| formula | space group | theory | result |
|---|---|---|---|
| C<sub>14</sub>H<sub>8</sub>N<sub>2</sub>O<sub>8</sub> | Aea2 | r2SCAN+rVV10 | convex hull distance ΔE<sub>hull</sub> 198 meV atom⁻¹; cohesive energy of the solid 5.46 eV per atom; density ρ 1.77 g/cc |
| Ga1 Ni4 Sc5 | P4/mmm | r²SCAN | CIELAB lightness 69; CIE a* 1; b* value 0.00; C*<sub>ab</sub> 1 |
| In1 La1 Sb2 | P4/mmm | r2SCAN+rVV10 | principal component of the electric field gradient at the lanthanum site -5.02 ×10²¹ V/m²; (V<sub>xx</sub> − V<sub>yy</sub>)/V<sub>zz</sub> at the La site 0.00; unsigned quadrupole coupling constant (QCC) of La 25.0 MHz; highest zero-field quadrupole resonance frequency of the La nuclei 5.36 MHz; principal component of the electric field gradient at the indium site 5.75 ×10²¹ V/m²; (V<sub>xx</sub> − V<sub>yy</sub>)/V<sub>zz</sub> at the In site 0.00 |
| Ba2 Bi1 Sb1 Te5 | Cmc2<sub>1</sub> | r2SCAN+rVV10 | unsigned quadrupole coupling constant (QCC) of Sb 107 MHz; highest zero-field quadrupole resonance frequency of the Sb nuclei 28.4 MHz |
| Np1 O4 P1 | P2<sub>1</sub>/c | r2SCAN+U | electron occupation of the 2p subshell per oxygen atom 4.9; occupied O 2p band center relative to the valence band maximum -5.23 eV |
| Hf1 V4 W1 | F-43m | r²SCAN | μ_V 0.04 Bohr magnetons |
| Ba2 In1 S5 Y1 | Cmc2<sub>1</sub> | r2SCAN+rVV10 | CBM effective mass 0.35 m₀ |
| Co1 In2 Pd1 | P4/mmm | r²SCAN | real part ε<sub>1</sub> of the complex permittivity for 633 nm light 3.2; ε″(633 nm) 14 |